First-principles data

* 3C-SiC, Ge replacing C, q = +2, spin state 2S = 2: PBEsol (partly with r²SCAN force constants) + T-matrix (remark: not checked against measurements; the defect's scattering is probably a little low; a charged defect's resonance can depend on the cell's size; leaves out scattering by the defect's spin or reorientation; rough, as its electronic state depends on the k-points) lowest resonance frequency in phonon scattering from the phase shifts, including broad resonances 4.3 THz